DFT results

crystal  system  theory  remark  EA [eV]
Bi3SbTe6  nanosheet, +1% uniaxial strain along a shortest lattice vector  DFT (r2SCAN)  doubtful  4.45
WMoS4  nanosheet  DFT (PBEsol)  -  4.00
Pt2S3Se  nanosheet  rSCAN  doubtful  4.45
CdZnCl4  nanosheet, +3% biaxial strain in its plane  PW91  -  4.25